DFT results

Bi2SbNi3O9 (C2/m, #12) was studied in DFT (r2SCAN), where its largest spin moment on one atom equals 1.560 μB.